Computed values

Q: What does r²SCAN+rVV10 give for a surface Si atom (bonded to 4 Ni and Si, and to P of the adsorbate; 0.1 Å above the adsorbate-free surface's top heavy atom; one of 2 alike) beside reacted PCl3 (split into Cl2P (on Ni and Si) and Cl (on Si)) on clean NiSi(010) slab (Miller indices referred to the Pnma cell with b shortest) (coverage 0.89 per nm²) (remark: the thin slab distorts; the surface is metastable, as it has a lower form; other products may be lower)?
A: The length of the shortest silicon–nickel bond is 2.26 Å, the longest Si–Ni bond is 2.43 Å, the bonded Si–Si distance is 2.46 Å and the length of the Si-P bond to the adsorbed species is 2.34 Å.